CaCoSi4O10 (space group Ccce) was studied in HSE06, where its sizes of the largest moments within atomic spheres (Co) equals 2.58 μB.